{"formula": "vacancy-compensated Ca-doped Pca2₁ HfO2, Ca on 3.12% of cation sites and vacancies on 1.56% of O sites", "case": "(111) film, -1% biaxial strain, Hf31CaO63 SQS cell, single domain, axis 1 = long axis, axis 3 ∥ P (fluorite reference)", "xc": "DFT (PBEsol)", "remark": "not checked against measurements", "out-of-plane d33,f of a substrate-clamped film [pm/V]": -2.41}
{"formula": "Mg-doped wurtzite ZnO with Mg on 33.3% of cation sites", "case": "(0001)-oriented film at -1% biaxial strain, single Zn32Mg16O48 special quasirandom structure, monodomain", "xc": "r²SCAN+rVV10", "remark": "this method missed its lab check", "out-of-plane d33,f of a substrate-clamped film [pm/V]": 5.84}
{"formula": "wurtzite AlN with Mg on 25% of the cation sites and Ta on 12.5% of the cation sites", "case": "(0001) film at +2% biaxial strain, one quasi-random Al30Mg12Ta6N48 cell, single domain", "xc": "r2SCAN meta-GGA", "remark": "the same calculation in r2SCAN+rVV10 missed its lab check", "out-of-plane d33,f of a substrate-clamped film [pm/V]": 15.22}
{"formula": "In-doped wurtzite GaN with In on 16.7% of cation sites", "case": "(0001)-oriented film at -3% biaxial strain, single Ga40In8N48 special quasirandom structure, monodomain", "xc": "DFT (PBEsol)", "remark": "the same calculation in r2SCAN+rVV10 missed its lab check", "out-of-plane d33,f of a substrate-clamped film [pm/V]": 1.26}
{"formula": "polar orthorhombic (Pca21) HfO2 with La on 6.25% of the cation sites and compensating vacancies on 1.56% of the O sites", "case": "(001) film at -1% biaxial strain, one quasi-random Hf30La2O63 cell, single domain, axis 1 the long one and 3 along the polarization as counted from fluorite", "xc": "r2SCAN meta-GGA", "remark": "not checked against measurements", "out-of-plane d33,f of a substrate-clamped film [pm/V]": -2.71}
{"formula": "Pca2₁ ZrO2 with 6.25% Si on the cation sites", "case": "(111) film, -1% biaxial strain, Zr30Si2O64 SQS cell, single domain, axis 1 = long axis, axis 3 ∥ P (fluorite reference)", "xc": "r²SCAN+rVV10", "remark": "not checked against measurements", "out-of-plane d33,f of a substrate-clamped film [pm/V]": -5.54}
{"formula": "vacancy-compensated Sr-doped Pca2₁ Hf0.5Zr0.5O2, Sr on 3.12% of cation sites and vacancies on 1.56% of O sites", "case": "(111) film, -2% biaxial strain, Zr16Hf15SrO63 SQS cell, single domain, axis 1 = long axis, axis 3 ∥ P (fluorite reference)", "xc": "r2SCAN meta-GGA", "remark": "not checked against measurements", "out-of-plane d33,f of a substrate-clamped film [pm/V]": -4.44}
{"formula": "vacancy-compensated Ca-doped Pca2₁ Hf0.5Zr0.5O2, Ca on 6.25% of cation sites and vacancies on 3.12% of O sites", "case": "(111) film, -2% biaxial strain, Hf15Zr15Ca2O62 SQS cell, single domain, axis 1 = long axis, axis 3 ∥ P (fluorite reference)", "xc": "r²SCAN+rVV10", "remark": "not checked against measurements", "out-of-plane d33,f of a substrate-clamped film [pm/V]": -4.79}